{"formula": "InF₃(01-12) surface", "case": "reaction In(acnac)* + 2 F* → In vacancy + InF2(acnac)(g) (acnac = 4-iminopent-2-en-2-olate) at a top In atom (originally bonded to 6 F), lateral cell area of 1.17 nm²", "xc": "r2SCAN+rVV10", "remark": "not checked against measurements", "desorption energy of the etch product [eV]": 4.58}
{"formula": "beta-Ga2O3", "sg": "C2/m", "case": "Li on Ga's site next to a vacancy of O, charge -1, spin 1/2, on the O site with 3 Ga at a mean 1.91 Å and the Ga site with 6 O at a mean 2.00 Å, about C1 symmetry, nucleus: Ga with 3 O at 1.85 to 1.90 Å, with the most spin", "xc": "r2SCAN on HSE06 geometries", "remark": "this charge is never the stable one; the isotropic part lacks core polarization; in a test radical the isotropic part was over 25% off the all-electron value", "isotropic ⁶⁹Ga hyperfine coupling a [MHz]": 3021, "axial ⁶⁹Ga hyperfine coupling b (A∥ = a + 2b) [MHz]": 84.2}
{"formula": "Ge(100)-(2×1), with one H on each dimer atom", "case": "etch step F2(g) → F (on a further Ge) + F (on the site's neighbour H), with the surface's Ge-H (the named bond) parted, which frees HF (the first reaction of F2 near the Ge-H end group's bond of (*Ge)2(*GeH)GeH), 1.28 nm² cell", "xc": "r2SCAN+rVV10", "remark": "not checked against measurements", "reaction energy (from the separated reactants to the product) [eV]": -4.42}
{"formula": "the second transition state in the aqueous oxidation of the Si-C bond of Si(OH)F2-CH3 (a cluster model of a low-k organosilicate) by HO2⁻", "case": "3 further explicit waters, etchant at 1 mol/L, multistep oxidation; at this point: C-O forms, Si-C breaks and O-O breaks", "xc": "B3LYP-D4/C-PCM", "Si-C distance (bond to the leaving group) [Å]": 2.084, "magnitude of the imaginary frequency [cm-1]": 546}
{"formula": "bare Cu2O(111)", "case": "reaction InMe3 → InMe2* + Me* (dissociative adsorption), periodic cell with a 1.24 nm² cross section", "xc": "transition-state theory on rev-vdW-DF2//r2SCAN+rVV10", "remark": "r2SCAN+rVV10 missed its lab check on barriers; a lower path may exist; a more strongly bound state lies off this path; the gas binds more strongly elsewhere, from where a barrier would be higher; the reference surface relaxed to a lower form; the surface rearranged as it relaxed", "log10 of the rate constant of crossing the barrier in s⁻¹ (from the adsorbed state, 100 °C)": 8.2, "log10 of the rate constant of crossing the barrier in s⁻¹ (from the adsorbed state, 200 °C)": 9.1, "log10 of the rate constant of crossing the barrier in s⁻¹ (from the adsorbed state, 300 °C)": 9.7, "log10 of the rate constant of crossing the barrier in s⁻¹ (from the adsorbed state, 400 °C)": 10.1}
{"formula": "monoclinic hafnium dioxide", "sg": "P2₁/c, #14", "case": "lanthanum-carbon pair (La_Hf–C_O), oxygen site having 3 hafnium neighbours, mean distance 2.08 Å, excess of spin-up over spin-down worth 1 μB at charge +2 and 2 μB at charge +1, charge +1 relaxed to a metastable form", "xc": "r²SCAN", "remark": "it has rearranged away from the named sites; one charge is never the lowest (negative U); a lower electronic state was found; the host also self-traps holes; such barriers missed their lab check, and real ones can be far lower", "Marcus capture barrier (hole capture at charge +1) [eV]": 1.23}
{"formula": "Ag at the Σ9 (221)[1-10] symmetric tilt grain boundary in fcc Rh", "case": "one solute atom per 0.87 nm²", "xc": "r²SCAN", "remark": "only its sign was checked against measurements; the host has moments that may be an artifact", "Rice-Wang change in the work of separation per solute atom (negative if embrittling) (solute left where the cleavage finds it) [eV]": -0.69, "change in the work of separation per area (solute left where the cleavage finds it) [J/m²]": -0.13}
{"formula": "gaseous TaCl5(PH3)", "case": "name: pentachloro(phosphine)tantalum", "xc": "CCSD(T)//ωB97X-D3(BJ)", "remark": "not checked against measurements; DFT may falsely share the charge between the ion's pieces", "adiabatic ionization energy (the cation is in loosely held pieces) [eV]": 9.50}
{"formula": "gas-phase reaction CH3CH2N(CH3)CH3 → CH3CH2NCH3 + CH3", "xc": "a collision-limit estimate on ωB97M(2)//PBE0-D3(BJ) with Lindemann falloff", "remark": "not checked against measurements", "log10 of an upper bound on the rate constant in s⁻¹ (300 °C, in 100 Pa of N2)": -10.8}
{"formula": "amorphous In-Zn oxide (In:Zn = 1:2)", "case": "O atom (bonded to 1 In and 3 Zn; 2.90 Å from the defect) at an O vacancy (charge +2; the missing O was bonded to 1 In and 3 Zn; nearest metals Zn at 2.5 Å, In at 2.8 Å, Zn at 2.9 Å, Zn at 3.0 Å and Zn at 3.1 Å)", "xc": "LAK on r2SCAN geometries", "remark": "such values missed their lab check; a learned potential made the glass; the sign means little, as η is near 1", "quadrupole coupling C_Q of ¹⁷O [MHz]": -2.34}
{"formula": "Ag at the Σ17 (530)[001] symmetric tilt grain boundary in bcc Mo", "case": "substituting for Mo, 3.46 solute atoms per nm²", "xc": "LAK + Landauer transport", "remark": "the same calculation in r2SCAN missed its lab check on pure metals' clean boundaries; may not be converged", "specific resistance added to the clean boundary's [fΩ m²]": 0.057, "specific resistance [fΩ m²]": 0.993, "mean electron reflection probability [%]": 53.5, "Landauer conductance per area [×10¹⁵ S/m²]": 0.5382}
{"formula": "rutile TiO2", "sg": "P42/mnm", "case": "Tc on Ti's site, net spin 3 μB at charge -2 and 4 μB at charge -3", "xc": "HSE06", "remark": "the carrier moves to other atoms on the way, and a lower barrier may exist; depends on the cell's size; such barriers missed their lab check, and real ones can be far lower", "classical capture barrier from the configuration-coordinate curves (electron capture at charge -2) [eV]": 0.02}
{"formula": "HfO₂ + 3.12 at.% La + 3.12 at.% V (cation basis), orthorhombic Pbca, antipolar", "case": "fully relaxed Hf₃₀LaVO₆₄ supercell, one special quasi-random structure", "xc": "LDA", "remark": "not checked against measurements", "calculated band gap (counting any defect levels) [eV]": 1.66}
{"formula": "O vacancy capturing one H in amorphous Sn-Zn-O (Sn:Zn = 1:1)", "case": "11 potential electron traps sampled, Fermi level at the conduction band bottom", "xc": "HSE06 (relaxed in HSE06)", "remark": "a learned potential made the glass; not checked against measurements", "share of sites whose stable charge is +1 [%]": 82, "share of sites whose stable charge is -1 [%]": 18}
{"formula": "CuAu-I ordered InGaAs2", "sg": "P-4m2", "case": "Au on Ga's site, In and Ga in alternate (001) planes (the real alloy is mostly random), charge 0, atom: As with 1 Ga at 2.43 Å, 1 Au at 2.52 Å and 2 In at 2.64 Å, 2.5 Å from the defect", "xc": "r2SCAN ΔSCF", "remark": "such values missed their lab check; one k-point can split like atoms by about 0.3 eV; less sure, as charge may have moved towards the hole", "core-level As 3d binding-energy shift (relative to the perfect crystal) [eV]": -0.10, "final-state (screening) part of the As 3d shift (relative to the perfect crystal) [eV]": -0.28}
{"formula": "Al(CH₃CH(CH₂)CH₃)2(EtCp)* → Al(CH₃CH(CH₂)CH₃)2* + EtCp* on Al/Ru-terminated RuAl(110)", "xc": "harmonic transition-state theory on r2SCAN+rVV10//rev-vdW-DF2", "remark": "the same calculation in rev-vdW-DF2 missed its lab check on barriers; an adsorbate's ring lies on the surface, and has nearly left its metal; the slab's lower magnetic state isn't used", "log10 of the forward rate constant in s⁻¹ (200 °C)": 9.5, "log10 of the forward rate constant in s⁻¹ (300 °C)": 10.3, "log10 of the forward rate constant in s⁻¹ (400 °C)": 10.8}
{"formula": "excess W atom in a SiC:H dielectric with 42% H", "case": "energetically preferred site of each cell, arithmetic mean over cells", "xc": "PBEsol on r2SCAN geometries", "remark": "not checked against measurements; the glass is a bond-switching model; charge or spin leaves the guest in some cells; inside a band", "transition level above valence band (+3/+2) [eV]": -1.01}
{"formula": "pristine aluminum (111) substrate", "case": "F atom (bonded to Al of the surface; one of 2 alike) of reacted NF3 (split into N (on Al) and 3 × F (on Al)), at a coverage of 0.91/nm²", "xc": "PBEsol ΔSCF on r2SCAN+rVV10 geometries", "remark": "its lab check passed, but had no case like this; other products may be lower", "core-level F 1s binding energy (from the Fermi level, calibrated to one measured line) [eV]": 684.36}
{"formula": "F-43m GaAs host with manganese incorporated at 3.12% of the gallium lattice positions (6.9×10²⁰ cm⁻³)", "case": "periodic dopant array, charge state q = 0, cell fixed to the undoped r2SCAN lattice, local symmetry -43m, no SOC", "xc": "r²SCAN", "remark": "not checked against measurements", "Fermi level below the valence band edge (undoped host with as many holes in jellium) [eV]": 0.224}
{"formula": "gas-phase reaction MoOCl4 + Si(OCH3)(OSiH3)3 → Mo(OSi(OSiH3)3)(CH3O)Cl4", "case": "second reactant: a molecular model of a methoxy group; surface modeled: silica", "xc": "PW6B95-D3(BJ)//ωB97X-D3(BJ)", "remark": "not checked against measurements", "reaction enthalpy at 298 K [kJ/mol]": -36.9}
{"formula": "wurtzite gallium(III) nitride", "case": "sulfur-on-nitrogen substitution (S_N), charge +1, C3v symmetry, local vibrational mode: the 2nd highest of 2, 2-fold degenerate, in a phonon gap", "xc": "HSE06 at r2SCAN's lattice", "remark": "its lab check passed, but had no case like this", "harmonic wavenumber [cm-1]": 402}
{"formula": "4H-carborundum", "case": "silicon-site vacancy complexed with a vanadium-on-silicon substitution, 4H polytype, charge -1, spin 1, on the hexagonal site of Si and the quasi-cubic site of Si, about Cs symmetry, nucleus: C with 3 Si at 1.83 Å, 3.33 Å from the atom with the most spin, mean of 2 alike", "xc": "r2SCAN on HSE06 geometries", "net spin on the atom (in its Voronoi cell) [electrons]": 0.501}
{"formula": "amorphous mixed oxide of indium, gallium and zinc in the atomic proportions 1:1:2", "case": "hydroxyl's O at interstitial H (charge -1; with two electrons trapped on metals)", "xc": "LAK on r2SCAN geometries", "remark": "such values missed their lab check; a learned potential made the glass; most sites may ionize in a larger cell; some sites aren't minima in HSE06; most sites include a lasting rearrangement of the glass; most sites are probably less stable than at charge +1", "size of the quadrupole coupling C_Q of ¹⁷O (mean over the 12 sites where it's bonded to 1 In and 2 Zn) [MHz]": 5.65, "size of the quadrupole coupling C_Q of ¹⁷O (mean over the 4 sites where it's bonded to 3 Zn) [MHz]": 5.02}
{"formula": "gaseous MnCl(CO)", "case": "name: carbonylchloromanganese", "xc": "binary-encounter-Bethe (BEB) theory on G0W0 levels//ωB97X-D3(BJ)", "remark": "not checked against measurements", "electron-impact ionization rate coefficient (Maxwellian electrons, kT = 2 eV) [m³/s]": 3.6e-16, "electron-impact ionization rate coefficient (Maxwellian electrons, kT = 3 eV) [m³/s]": 2.5e-15, "electron-impact ionization rate coefficient (Maxwellian electrons, kT = 5 eV) [m³/s]": 1.4e-14, "electron-impact ionization rate coefficient (Maxwellian electrons, kT = 10 eV) [m³/s]": 7.1e-14}